DFT results

Y6MgSi2S14 (P3, trigonal)
functional: r2SCAN
remark: signs depend on the cell's orientation
piezoelectric coefficient e11: 0.00 C m⁻²
piezoelectric coefficient e14: 0.06 C m⁻²
piezoelectric coefficient e15: 0.24 C m⁻²
piezoelectric coefficient e22: 0.01 C m⁻²
piezoelectric coefficient e31: 0.45 C m⁻²
piezoelectric coefficient e33: -1.81 C m⁻²

Ca4ZnCoSi4O14 (P-4, tetragonal)
functional: r2SCAN+U and HSE06
remark: signs depend on the cell's orientation
piezoelectric coefficient e14: -0.15 C m⁻²
piezoelectric coefficient e15: -0.04 C m⁻²
piezoelectric coefficient e31: 0.02 C m⁻²
piezoelectric coefficient e36: 0.11 C m⁻²

MgCrP2O7 (C2, monoclinic)
functional: r2SCAN+U and HSE06
remark: signs depend on the cell's orientation
piezoelectric coefficient e34: 0.82 C m⁻²
piezoelectric coefficient e36: -0.07 C m⁻²

Zn2SnGeN4 (Pmn21)
functional: r2SCAN
remark: signs depend on the cell's orientation
piezoelectric coefficient e15: -0.35 C m⁻²
piezoelectric coefficient e24: -0.35 C m⁻²
piezoelectric coefficient e31: -0.49 C m⁻²
piezoelectric coefficient e32: -0.49 C m⁻²
piezoelectric coefficient e33: 0.83 C m⁻²